Cl1 F1 Ge1 [#62] by PBE0-1/3 → theoretical E_gap 5.19 eV
V8Rh [I4/mmm], +2.4% uniaxial strain along [001] by r2SCAN → lowest ω_opt(Γ) (< 0 if imaginary) 142.1 cm⁻¹
Fe1 Pd3 Zn2 [#123], on the lattice of Pd3FeCu2 by PBEsol → lowest ω_opt(Γ) (< 0 if imaginary) 108.1 cm⁻¹
Cu1 Ga1 Hg2 Se4 [#82] by LDA → volume per atom 24.2 Å^3/atom